Simulation summary

CaMnTeO6 (space group P-31c, trigonal); r2SCAN+U; electron DOS mass mde: 14 m_e; conduction-band effective DOS at room temperature: 1.3e+21 cm^-3; energy offset of the next same-spin conduction band: 0.00 eV; mh: 7.6 m_e; hole density-of-states effective mass: 6.9 m_e; 300 K effective density of valence-band states NV: 4.6e+20 cm^-3
AuIn3Ga3Ge2 (space group P-62m, hexagonal); r2SCAN; interband contribution to ε2 at 3 eV: 11; interband contribution to ε2 at 5 eV: 2.8
Pd3Bi2Sb2 (space group C2/m, monoclinic); r2SCAN; DOS at EF with SOC: 0.41 per eV per atom
ScFe4Ru (space group F-43m, cubic); r2SCAN; interband contribution to ε2 at 0.5 eV: 40; interband contribution to ε2 at 0.75 eV: 60; interband contribution to ε2 at 1 eV: 48; interband contribution to ε2 at 1.25 eV: 37; interband contribution to ε2 at 1.5 eV: 38; interband contribution to ε2 at 2 eV: 32
Pt2Ge (space group P4/nmm, tetragonal); r2SCAN; zz component of the Ge electric-field-gradient tensor in its principal axis system: -9.53 ×10²¹ V/m²; electric field gradient asymmetry η at the germanium nucleus: 0.00; Ge NQCC (absolute value): 45.2 MHz; highest Ge NQR frequency: 7.53 MHz
Na2LiVBr6 (space group R3); r2SCAN+U+rVV10; dNN(V–Br): 2.55 angstrom; dNN(Li–Br): 2.65 angstrom; dNN(Na–Br): 2.86 angstrom
BaAgS2 (space group P4/mmm); r2SCAN+rVV10; 4d orbital population per Ag atom (occupied states): 9.6; mean energy of the filled silver 4d states measured from the Fermi level: -4.16 eV; 5p orbital population per Ba atom (occupied states): 6.0; mean energy of the filled barium 5p states measured from the Fermi level: -11.82 eV; 3p orbital population per S atom (occupied states): 5.1; mean energy of the filled sulfur 3p states measured from the Fermi level: -1.83 eV
Ti4Ga3 (space group P6/mmm, hexagonal); r2SCAN; mean Bader basin volume V_Bader of Ti: 13.6 Å³; mean Bader basin volume V_Bader of Ga: 18.2 Å³
Zr6Ti4Al3Sb3 (space group P-62m, hexagonal); r2SCAN; zz component of the Ti electric-field-gradient tensor in its principal axis system: -1.45 ×10²¹ V/m²; electric field gradient asymmetry η at the titanium nucleus: 0.00; Ti NQCC (absolute value): 8.68 MHz; highest Ti NQR frequency: 1.86 MHz; zz component of the Al electric-field-gradient tensor in its principal axis system: 2.27 ×10²¹ V/m²; electric field gradient asymmetry η at the aluminum nucleus: 0.29
NaLi3Pa4O12 (space group Im-3, cubic); HSE06; calculated smallest direct gap: 5.03 eV; calculated E_gap with SO coupling: 4.52 eV; calculated minimum direct band gap with spin-orbit coupling: 4.58 eV
Th6Mg23 (space group Fm-3m, cubic); r2SCAN; interband contribution to ε2 at 0.5 eV: 79; interband contribution to ε2 at 0.75 eV: 83; interband contribution to ε2 at 1 eV: 62; interband contribution to ε2 at 1.25 eV: 53; interband contribution to ε2 at 1.5 eV: 49; interband contribution to ε2 at 2 eV: 20
Te2SeO7 (space group Pmn21, orthorhombic); r2SCAN+rVV10; electron m* (∥ a): 0.86 m_e; c-axis electron effective mass: 2.0 m_e; me*[010]: 2.0 m_e